Calculated properties

Compound & Space group & Functional & Least plasma energy over polarisations [eV] & Ratio of the second-greatest to the greatest of the three principal plasma energies & Share of sunlight that a flat surface absorbs [%] & Transmittance of daylight through a film 10 nm thick [%] & Plasmonic quality −ε1/ε2 at 1064 nm & Reflectance at 1064 nm [%] \\
\hline
trigonal Na3C4S & No. 156 & r2SCAN+rVV10 & 0.06 & 1 & 65 & 78 & 2.04 & 60 \\